{"compound": "Cr₂GaC (chromium gallium carbide)", "space_group": "No. 194", "method": "r2SCAN", "remark": "without LO-TO splitting", "top optical phonon [cm⁻¹]": 714}
{"compound": "BaBe(PO₄)F", "space_group": "No. 9", "method": "r2SCAN", "remark": "without LO-TO splitting", "top optical phonon [cm⁻¹]": 1116}